Crystal, Symmetry, System, Functional, Remark, Result
Ir9Pt, P-6m2, -, MACE-MPA-0 (machine-learned potential), -, elastic stiffness coefficient c44 90.55 GPa; ν_H 0.335; aggregate compressional wave velocity V_P 4.986 km s⁻¹; transverse elastic wave velocity in the polycrystal 2.483 km s⁻¹; elastic-constant Debye temperature T_D 339.7 K
ordered Ga₀.₇₅Al₀.₂₅Se₀.₆₂₅S₀.₃₇₅, #156, at a pressure of 3 GPa, GW (G0W0@r²SCAN), -, theoretical bandgap 1.68 eV
Zn₂PbCs₂S₄, #12, "(001) biaxial strain, ε = +1.6%", PBEsol, -, atomic volume 27.3 Å³/atom
TaSrH₇, #11, at a pressure of 9 GPa, LMBJ, doubtful, electron effective mass 2.05 m_e
ordered IrSbTe₀.₂₅S₀.₇₅, #146, -, HSE06, -, formation energy -0.62 eV/atom
GaBSb₂, #39, -, rev-vdW-DF2, -, formation energy 0.47 eV/atom
Ru₃Fe, #139, -, PBEsol, -, lattice parameter a 3.695 angstrom; c 7.463 angstrom; calculated density 11.70 g/cm³; mean NN distance 2.613 angstrom
Ga₂AgPd, #123, -, HSE06, -, theoretical bandgap 0.00 eV